First-principles data

We ran rev-vdW-DF2 on the Ta(NH2)F3*-to-Ta(HF)(NH)F2* step on an ε-TaN(10-11) slab terminated by N atoms and found that its N–H distance in the transition state, breaking bond is 2.10 Å, its F-H bond length in the transition state (forming bond) is 0.95 Å, its absolute value of the transition-state imaginary frequency, frozen slab is 80 cm⁻¹, its net atomic Bader charges summed over the adsorbate in the transition state is -0.37 e and its zero-point energy correction to the forward activation energy is -0.13 eV.